formula & space group & case & method & result \\
\hline
HfS$_3$Te$_3$Zr$_2$ & Cm, No. 8 & - & TM & near-Fermi-level density of states (DOS, window half-width ≈ 0.2 eV) 0.167 states/eV per atom \\
CrRh$_6$Ru$_2$ & C2/m, No. 12 & biaxial ε$_∥$ = +1.2%, (001) plane & hybrid DFT (HSE06) & near-Fermi-level density of states (DOS, window half-width ≈ 0.2 eV) 0.766 states/eV per atom; strain energy 7.031 meV/atom; average in-plane normal stress (+ tensile, − compressive) 6.841 GPa \\
AgAu7CuSn2 & Cm & -2.25% uniaxial strain along [100], other dimensions held & DFT (r2SCAN) & ⟨d$_{NN}$⟩ 2.705 Å; minimum first-shell distance around Ag 2.780 Å; maximum first-shell Ag–neighbour separation r$_{max}$ 3.313 Å \\
Rh5Ni & P-3m1 & - & rVV10 & near-Fermi-level density of states (DOS, window half-width ≈ 0.2 eV) 1.558 states/eV per atom; spin polarization near the Fermi level -9.51 %; maximum spin magnetic moment on a single atom 0.583 Bohr magnetons \\
AlGaN$_3$Sc & P3m1, No. 156 & strained +1.8% in shear between [0001] and [11$\bar{2}$0] & DFT (PBEsol) & softest optical mode frequency at q = 0 (negative if unstable) 125.7 cm-1; orientationally averaged electronic relative permittivity ε$_r$,∞ 8.002; isotropically averaged refractive index n(λ → ∞) 2.829 \\
C$_{28}$H$_{26}$Si$_2$ & P$\bar{1}$, No. 2 & - & M08-SO & calculated electronic band gap 3.75 eV \\
BrI$_2$NbO & C2/m, No. 12 & - & HSE06+D3 & minimum first-shell distance around Nb 1.919 Å; maximum first-shell Nb–neighbour separation r$_{max}$ 1.919 Å \\
lead hafnium oxide (PbHfO$_3$) & R3c, No. 161 & - & DFT (r2SCAN) & threshold energy for strong absorption (10 per micrometer) 4.046 eV; reflectivity at 589 nm 17.44 %; n(589 nm) 2.434; optical constant k at λ = 589 nm 0.000; n(193 nm) 2.671; optical constant k at λ = 193 nm 1.635 \\